| Crystal | Symmetry | Method | Remark | Bulk over shear modulus | Longitudinal sound speed [km/s] | Transverse sound speed [km/s] | Mean sound speed [km/s] | Debye temperature [K] | Minimum lattice thermal conductivity [W/(m K)] |
|---|---|---|---|---|---|---|---|---|---|
| ordered CaSe₀.₇₅S₀.₂₅ | P2/c | r2SCAN+rVV10 | - | 1.44 | 5.50 | 3.30 | 3.65 | 372 | 0.79 |
| BiGaO₄ | Cmmm | r2SCAN meta-GGA | - | 2.19 | 6.00 | 3.20 | 3.57 | 468 | 1.3 |
| C20H22F4O6S2 | C2 | r2SCAN+rVV10 | - | 2.90 | 3.56 | 1.73 | 1.95 | 273 | 0.87 |
| Ga₈La₃Pd₃ | Immm | r2SCAN meta-GGA | metallic, and in good metals electrons carry most of the heat | 2.03 | 4.37 | 2.38 | 2.66 | 294 | 0.70 |
| CsAu(SeO4)2 | C2/m | r2SCAN meta-GGA | - | 1.71 | 2.90 | 1.66 | 1.85 | 213 | 0.52 |
| Zr3Mn2Ga6 | Pmmn | r2SCAN meta-GGA | metallic, and in good metals electrons carry most of the heat | 1.42 | 5.30 | 3.19 | 3.53 | 409 | 0.98 |
| CuFe₈ | I4/mmm | r2SCAN meta-GGA | metallic, and in good metals electrons carry most of the heat | 3.38 | 5.48 | 2.52 | 2.84 | 372 | 1.1 |
| Al₄Ga₂Sr₃ | C2/m | r2SCAN meta-GGA | metallic, and in good metals electrons carry most of the heat | 1.37 | 4.94 | 3.00 | 3.32 | 335 | 0.70 |
| B₂CrZr | Amm2 | r2SCAN meta-GGA | metallic, and in good metals electrons carry most of the heat | 1.38 | 8.27 | 5.02 | 5.54 | 746 | 2.1 |
| Sc4Ag2ZnAl | R-3m | r2SCAN meta-GGA | metallic, and in good metals electrons carry most of the heat | 2.41 | 5.06 | 2.62 | 2.93 | 323 | 0.79 |
| AgCaO₄V | Pnma | r2SCAN meta-GGA | - | 1.79 | 4.81 | 2.72 | 3.02 | 375 | 0.99 |
| TiCoZn2 | Pmmn | r2SCAN meta-GGA | metallic, and in good metals electrons carry most of the heat | 2.43 | 5.19 | 2.68 | 3.00 | 377 | 1.0 |
| Cr₄GaTe₈ | F-43m | r2SCAN+rVV10 | metallic, and in good metals electrons carry most of the heat | 2.68 | 3.24 | 1.62 | 1.81 | 180 | 0.40 |
| O₆RuSbSr | P312 | r2SCAN meta-GGA | - | 2.20 | 5.61 | 2.99 | 3.34 | 410 | 1.1 |
| C₁₄H₃₂Gd₂O₂₈ | P-1 | r2SCAN+rVV10 | - | 1.95 | 4.86 | 2.68 | 2.99 | 435 | 1.4 |
| BCuNY | P4/nmm | r2SCAN meta-GGA | metallic, and in good metals electrons carry most of the heat | 1.65 | 7.02 | 4.06 | 4.51 | 590 | 1.6 |
| Rh₉Ti₂W | P4/mmm | r2SCAN meta-GGA | metallic, and in good metals electrons carry most of the heat | 1.70 | 6.34 | 3.64 | 4.05 | 500 | 1.3 |
| vanadium diantimonide | C2/m | r2SCAN meta-GGA | metallic, and in good metals electrons carry most of the heat | 1.27 | 4.59 | 2.85 | 3.14 | 339 | 0.75 |
| Mn₄Pr₃Sn₄ | Immm | r2SCAN meta-GGA | metallic, and in good metals electrons carry most of the heat | 1.51 | 4.31 | 2.55 | 2.83 | 291 | 0.63 |
| F₈Ge₃ | P2₁/c | r2SCAN+rVV10 | - | 1.69 | 3.62 | 2.08 | 2.31 | 292 | 0.78 |
| Zr4PtSi | P4/mcc | r2SCAN meta-GGA | metallic, and in good metals electrons carry most of the heat | 2.83 | 4.97 | 2.44 | 2.74 | 301 | 0.75 |
| Cs2KPaS4 | P2/m | r2SCAN+rVV10 | - | 1.79 | 3.60 | 2.03 | 2.26 | 212 | 0.42 |
| Sr2IrAl | R3m | r2SCAN+rVV10 | metallic, and in good metals electrons carry most of the heat | 3.13 | 2.97 | 1.41 | 1.58 | 147 | 0.32 |
| CoHf₆Sb₂ | P-62m | r2SCAN meta-GGA | metallic, and in good metals electrons carry most of the heat | 1.70 | 4.38 | 2.52 | 2.79 | 304 | 0.70 |